Calculations on Ga2O3 [C2/m] (β-gallia-type structure, axes b < c < a, β = 104°, in hydrostatic tension) with r2SCAN meta-GGA (remark: past the peak, where the crystal may have given way; past the first instability in r2SCAN) yield an elastic strain energy per atom at an average linear strain of 5% of 90.4 meV atom⁻¹. Calculations on LiNbO3 [R3c] (LiNbO3-type structure, in shear on (01-12) along [01-1-1], other stresses relaxed) with r2SCAN meta-GGA yield an E_strain at shear strain γ = 1.4% of 0.5 meV atom⁻¹, an E_strain at shear strain γ = 3.5% of 3.0 meV atom⁻¹, an E_strain at shear strain γ = 7% of 12.2 meV atom⁻¹, an E_strain at shear strain γ = 10.5% of 27.1 meV atom⁻¹, an E_strain at shear strain γ = 12.2% of 36.7 meV atom⁻¹ and an E_strain at shear strain γ = 14% of 47.5 meV atom⁻¹. Calculations on HfO₂ [P2₁/c, no. 14] (baddeleyite structure, axes a < b < c, β = 100°, in shear on (110) along [001], other stresses relaxed) with r2SCAN meta-GGA yield an E_strain at shear strain γ = 13.6% of 58.1 meV atom⁻¹. With r2SCAN meta-GGA, we obtain for GaAs [F4̄3m, no. 216] (in shear on (111) along [11-2], other stresses relaxed) an E_strain at shear strain γ = 1.4% of 0.5 meV atom⁻¹, an E_strain at shear strain γ = 3.5% of 3.4 meV atom⁻¹, an E_strain at shear strain γ = 7% of 12.9 meV atom⁻¹, an E_strain at shear strain γ = 10.5% of 27.8 meV atom⁻¹, an E_strain at shear strain γ = 14% of 47.4 meV atom⁻¹ and an E_strain at shear strain γ = 17.5% of 70.9 meV atom⁻¹. With r2SCAN meta-GGA, we obtain for an ordered alloy formed by replacing 1 out of every 16 Si atoms with Al in Si [Fd3̄m, no. 227] (neutral Si15Al cell of symmetry F-43m, in shear on (111) along [11-2], other stresses relaxed) an E_strain at shear strain γ = 42% of 335.0 meV atom⁻¹. Calculations on InP [F-43m] (in shear on (001) along [100], other stresses relaxed) with r2SCAN meta-GGA yield an E_strain at shear strain γ = 21% of 160.5 meV atom⁻¹, an E_strain at shear strain γ = 24.5% of 217.6 meV atom⁻¹, an E_strain at shear strain γ = 28% of 283.0 meV atom⁻¹ and an E_strain at shear strain γ = 29.8% of 330.0 meV atom⁻¹. Calculations on TaAl₃ [I4/mmm, no. 139] (D022 structure, in tension along [001], other stresses relaxed) with r2SCAN meta-GGA (remark: past the first instability in r2SCAN) yield a strain energy at 17.5% tensile strain of 313.6 meV atom⁻¹, a strain energy at 20% tensile strain of 388.6 meV atom⁻¹, a strain energy at 22.5% tensile strain of 465.7 meV atom⁻¹, a strain energy at 25% tensile strain of 543.7 meV atom⁻¹, a strain energy at 27.5% tensile strain of 621.5 meV atom⁻¹ and a strain energy at 30% tensile strain of 698.0 meV atom⁻¹. With r2SCAN meta-GGA, we obtain for Ru [P6₃/mmc, no. 194] (in tension along [0001], other stresses relaxed) (remark: past the first instability in r2SCAN) a strain energy at 22.5% tensile strain of 712.6 meV atom⁻¹. Calculations on GaN [P6₃mc, no. 186] (wurtzite structure, in tension along [10-10], other stresses relaxed) with r2SCAN meta-GGA yield a strain energy at 15% tensile strain of 211.5 meV atom⁻¹, a strain energy at 17.5% tensile strain of 276.3 meV atom⁻¹, a strain energy at 20% tensile strain of 342.5 meV atom⁻¹ and a strain energy at 22.5% tensile strain of 401.2 meV atom⁻¹. With r2SCAN meta-GGA, we obtain for an ordered alloy with Ti on 1 of 16 Ge sites in Ge [Fd-3m] (neutral Ge15Ti cell of symmetry F-43m, in tension along [111], other stresses relaxed) a strain energy at 1% tensile strain of 0.9 meV atom⁻¹, a strain energy at 2.5% tensile strain of 5.2 meV atom⁻¹, a strain energy at 5% tensile strain of 20.3 meV atom⁻¹, a strain energy at 7.5% tensile strain of 44.2 meV atom⁻¹, a strain energy at 10% tensile strain of 75.5 meV atom⁻¹ and a strain energy at 12.5% tensile strain of 112.7 meV atom⁻¹. With r2SCAN meta-GGA, we obtain for Si₃N₄ [P6₃/m, no. 176] (β-Si3N4-type structure, in tension along [10-11], other stresses relaxed) a strain energy at 15% tensile strain of 232.5 meV atom⁻¹, a strain energy at 17.5% tensile strain of 310.9 meV atom⁻¹, a strain energy at 20% tensile strain of 397.0 meV atom⁻¹, a strain energy at 22.5% tensile strain of 489.0 meV atom⁻¹, a strain energy at 24% tensile strain of 547.1 meV atom⁻¹ and a strain energy at 25% tensile strain of 583.5 meV atom⁻¹. Calculations on CoSi₂ [Fm3̄m, no. 225] (fluorite-type structure, in shear on (111) along [-1-12], other stresses relaxed) with r2SCAN meta-GGA (remark: past the first instability in r2SCAN) yield an E_strain at shear strain γ = 14% of 38.4 meV atom⁻¹, an E_strain at shear strain γ = 17.5% of 57.4 meV atom⁻¹, an E_strain at shear strain γ = 21% of 80.6 meV atom⁻¹, an E_strain at shear strain γ = 24.5% of 110.1 meV atom⁻¹, an E_strain at shear strain γ = 28% of 147.2 meV atom⁻¹ and an E_strain at shear strain γ = 31.5% of 191.6 meV atom⁻¹. With r2SCAN meta-GGA, we obtain for Mo [Im3̄m, no. 229] (in compression along [110], other stresses relaxed) a stored elastic energy at 0.8% strain in compression of 0.9 meV atom⁻¹, a stored elastic energy at 2% strain in compression of 6.0 meV atom⁻¹, a stored elastic energy at 4% strain in compression of 24.8 meV atom⁻¹, a stored elastic energy at 6% strain in compression of 56.7 meV atom⁻¹, a stored elastic energy at 8% strain in compression of 102.3 meV atom⁻¹ and a stored elastic energy at 10% strain in compression of 160.3 meV atom⁻¹. Calculations on RuAl [Pm-3m] (in tension along [111], other stresses relaxed) with r2SCAN meta-GGA (remark: run without spin, though a magnetic state lies lower at the highest stress; past the first instability in r2SCAN) yield a strain energy at 15% tensile strain of 187.7 meV atom⁻¹, a strain energy at 17.5% tensile strain of 234.5 meV atom⁻¹, a strain energy at 20% tensile strain of 280.8 meV atom⁻¹, a strain energy at 22.5% tensile strain of 326.1 meV atom⁻¹, a strain energy at 25% tensile strain of 370.8 meV atom⁻¹ and a strain energy at 27.5% tensile strain of 415.1 meV atom⁻¹. Calculations on ZrB₂ [P6/mmm, no. 191] (AlB2-type structure, in shear on (10-10) along [0001], other stresses relaxed) with r2SCAN meta-GGA yield an E_strain at shear strain γ = 1.4% of 1.6 meV atom⁻¹, an E_strain at shear strain γ = 3.5% of 10.1 meV atom⁻¹, an E_strain at shear strain γ = 7% of 39.9 meV atom⁻¹, an E_strain at shear strain γ = 10.5% of 88.5 meV atom⁻¹, an E_strain at shear strain γ = 14% of 154.3 meV atom⁻¹ and an E_strain at shear strain γ = 17.5% of 235.0 meV atom⁻¹. Calculations on AlN [P6₃mc, no. 186] (wurtzite structure, in compression along [2-1-10], other stresses relaxed) with r2SCAN meta-GGA (remark: past the first instability in r2SCAN) yield a stored elastic energy at 28% strain in compression of 1758.7 meV atom⁻¹, a stored elastic energy at 29% strain in compression of 1943.2 meV atom⁻¹, a stored elastic energy at 29.5% strain in compression of 2036.9 meV atom⁻¹ and a stored elastic energy at 30% strain in compression of 2127.6 meV atom⁻¹. Calculations on MoSi₂ [I4/mmm, no. 139] (C11b structure, in shear on (001) along [100], other stresses relaxed) with r2SCAN meta-GGA yield an E_strain at shear strain γ = 28% of 570.4 meV atom⁻¹. With r2SCAN meta-GGA, we obtain for Cu [Fm3̄m, no. 225] (in biaxial tension in (110), equal strains in the plane, free along its normal) (remark: past the first instability in r2SCAN) an elastic strain energy per atom under a biaxial strain of 20% of 517.2 meV atom⁻¹, an elastic strain energy per atom under a biaxial strain of 22% of 596.4 meV atom⁻¹, an elastic strain energy per atom under a biaxial strain of 24% of 676.4 meV atom⁻¹ and an elastic strain energy per atom under a biaxial strain of 26% of 756.5 meV atom⁻¹. With r2SCAN meta-GGA, we obtain for NiAl [Pm3̄m, no. 221] (in tension along [211], other stresses relaxed) a strain energy at 15% tensile strain of 102.9 meV atom⁻¹, a strain energy at 17.5% tensile strain of 129.2 meV atom⁻¹, a strain energy at 18.1% tensile strain of 136.0 meV atom⁻¹, a strain energy at 18.8% tensile strain of 142.8 meV atom⁻¹, a strain energy at 20% tensile strain of 156.4 meV atom⁻¹ and a strain energy at 21.3% tensile strain of 170.0 meV atom⁻¹. Calculations on CaF2 [Fm-3m] (fluorite-type structure, in shear on (001) along [100], other stresses relaxed) with r2SCAN meta-GGA (remark: past the first instability in r2SCAN) yield an E_strain at shear strain γ = 24.5% of 88.0 meV atom⁻¹, an E_strain at shear strain γ = 28% of 114.4 meV atom⁻¹, an E_strain at shear strain γ = 31.5% of 143.5 meV atom⁻¹, an E_strain at shear strain γ = 35% of 175.0 meV atom⁻¹, an E_strain at shear strain γ = 38.5% of 208.0 meV atom⁻¹ and an E_strain at shear strain γ = 42% of 241.5 meV atom⁻¹. With r2SCAN meta-GGA, we obtain for Pd [Fm3̄m, no. 225] (in shear on (111) along [1-10], other stresses relaxed) (remark: a lower, probably false magnetic state was set aside) an E_strain at shear strain γ = 1.4% of 0.2 meV atom⁻¹, an E_strain at shear strain γ = 3.5% of 1.5 meV atom⁻¹, an E_strain at shear strain γ = 7% of 5.3 meV atom⁻¹, an E_strain at shear strain γ = 7.9% of 6.5 meV atom⁻¹, an E_strain at shear strain γ = 8.8% of 7.6 meV atom⁻¹ and an E_strain at shear strain γ = 10.5% of 10.0 meV atom⁻¹.